Ta3Au2 [I4/mmm] by PBEsol => mean density of states in a window of roughly ±0.2 eV centred on EF 0.600 states/eV per atom, G_VRH 77.85 GPa, Young's modulus (Voigt–Reuss–Hill average) 208.5 GPa, elastic constant C11 276.6 GPa, elastic constant C12 208.0 GPa, elastic constant C13 166.2 GPa
Rb2AgF5 [P4/mmm] by PBEsol => compression modulus 19 GPa